Simulation summary

1. Nb₆Mo₆Pb₂SiGe in No. 146: vdW-DF3-opt1 (remark: doubtful: it includes the strain energy of another functional's geometry) mixing energy relative to Nb₃Mo₃PbGe and Nb₃Mo₃PbSi in the R3 structure -0.727 meV atom⁻¹